DFT results

Compound & Symmetry & Theory & Remark & Result \\
\hline
Ga2 Ru3 Ta1 & #123 & PET-MAD-S 1.6 (machine-learned potential) & - & C$_{44}$ 78.63 GPa; Poisson's ratio (Voigt–Reuss–Hill average) 0.278; longitudinal sound velocity v$_l$ (polycrystalline) 5.204 km s⁻¹; polycrystalline shear wave velocity 2.888 km s⁻¹; Debye characteristic temperature from elastic data 394.1 K \\
W2NbVTe8 & Imm2 & r²SCAN & doubtful: it includes the strain energy of another functional's geometry & heat of formation -0.27 eV atom⁻¹ \\
Au3 P2 & #115 & GGA-PBEsol & - & lowest q = 0 optical phonon frequency ν$_{opt}$ (minus sign if imaginary) 17.16 cm^-1 \\
In2B3AsBi4 & R3m & GGA-PBEsol & without LO-TO splitting & maximum zone-center phonon frequency (no LO-TO splitting) 591 cm^-1 \\
Hg2 Se3 Te3 Zn4 & #156 & GGA-PBEsol & without LO-TO splitting & maximum zone-center phonon frequency (no LO-TO splitting) 222 cm^-1 \\
Sc2RuNi & P4/mmm & HSE & - & DOS within ~0.2 eV of E$_F$ 0.249 states/eV per atom; Fermi-surface average of v$_F$ 5.138 10⁵ m/s \\
B4 Sc1 Y1 & #71 & MS2 & - & computed band gap 0.00 eV \\
ordered KCd$_{0.5}$Zn$_{0.5}$F$_3$ & #225 & r²SCAN & - & cell volume per atom 14.9 Å³ per atom \\